Crystal	Symmetry	Method	Bulk modulus [GPa]
Mo2ZnN	P63/mmc	DFT-PBEsol	201
B8 Hf3 O24 Si1 Sr4	P-1	r²SCAN+rVV10	121
L12 LaPd3	Pm-3m	DFT-r2SCAN	119
Bi1 Pb2 Rb1 Se4	R-3m	r²SCAN+rVV10	41
Be2 C2 Si1	P42/nmc	DFT-r2SCAN	197
Nb1 Pb1 Ta1	P4/nmm	DFT-r2SCAN	73
Mn5Rh4Au4Si	Cmmm	DFT-r2SCAN	158
In1 Mg1 Sb1 Te1	Pca21	r²SCAN+rVV10	40
C1 Mg1 N2 Ti2	P-3m1	DFT-r2SCAN	229
As2 Cd2 Se3 Sr4	P-3m1	r²SCAN+rVV10	50
B6 Sc3 Si1	Pmma	DFT-PBEsol	179
Mg1 Ni4 Sn1	F-43m	DFT-r2SCAN	153
S1 Se1 Sn1	P3m1	DFT-r2SCAN	24
GeSi39C40	P3m1	DFT-r2SCAN	225
InSbO4	P21/c	DFT-r2SCAN	190
Be2 Si1 Ta3	Cmcm	DFT-r2SCAN	210
Cu1 Mg4 O5	Pnnm	r²SCAN+U	160
LuZn(PO4)(SO4)	I-4m2	DFT-r2SCAN	129
SrLuGa3S7	P31c	r²SCAN+rVV10	49
PtTe2	P-3m1	r²SCAN+D4	54
As1 Br1 Zn2	Pna21	r²SCAN+rVV10	43
Bi1 Pt1 Se1	P213	DFT-PBEsol	107
Mo4 Ta3 W5	C2/m	DFT-r2SCAN	277
Ga1 Hf4 N2 Pb1 Tl1	P3m1	DFT-r2SCAN	111
As3 Sb1	Cm	r²SCAN+rVV10	29
Cd1 Ga1 Li1 S3	Pnnm	r²SCAN+rVV10	36
Cd1 Mg1 Se2	I-42d	r²SCAN+rVV10	52
ErCu4Ag	F-43m	DFT-r2SCAN	124
Cd1 Ge11 Sc16	P-4	DFT-r2SCAN	85
CsK3LaBi3S8	R32	DFT-r2SCAN	25
Zr5Zn4	Im-3m	DFT-r2SCAN	107
Cu2 La2 O6 Sr1	I4/mmm	DFT-r2SCAN	142